Calculated properties

[r2SCAN-L] Ca3Cu2Zn2P4 (P-3m1), neutral Ca-on-Zn antisite, 44-atom cell, from the pure elements (remark: doubtful: it includes the strain energy of another functional's geometry): E_f = -0.22 eV
[HSE06] Ti2V3C4 (C2/m), Ta substituting for V (6-fold site), 1 in 9: electronic DOS in a window of about ±0.4 eV centered on the Fermi energy = 0.311 states/eV per atom
[PBEsol] In5 Ti2 Zr1 (I4/mmm), neutral missing In atom (next to 6 In, 4 Ti and 2 Zr), 32-atom cell, from the pure elements: E_f = 1.87 eV
[BEEF-vdW] Ti2Ru4Ni2AlSi3 (I4mm): calculated energy band gap = 0.00 eV